Au(S2O3)2³⁻ (aq), linear, singlet, ligand bound by 2 S; ligand, in any protonation state: thiosulfate by B3LYP-D4/C-PCM with 12 explicit outer waters => mean gold–ligand sulfur bond length 2.334 Å, total number of HBs donated to the outer solvating waters 0.00, number of H-bonds accepted by the solute from the outer waters 12